First-principles data

DFT-r2SCAN run on sulfur at the coincidence-lattice interface between Mo(110) and bcc Ta(110), energetically most stable site, one solute per 0.63 nm², matched 9:8 in surface cells, 19.5° rotated, Ta at 1.1% and 1.1% strain (remark: an idealized interface, with no sites tried inside the Ta; an atom of the conductor has entered the other material) finished: r_min(S–Mo) measured from the solute = 2.46 Å, r_min(S–Ta) measured from the solute = 2.49 Å, QTAIM charge of the S solute = -1.37 e, V_Voronoi of the S solute = 14.6 Å^3
DFT-r2SCAN run on S at the Σ13 (431)[-111] symmetric tilt grain boundary in bcc Mo, most stable site, one solute atom per 1.01 nm² finished: r_min(S–Mo) measured from the solute = 2.31 Å, QTAIM charge of the S solute = -1.24 e, V_Voronoi of the S solute = 13.0 Å^3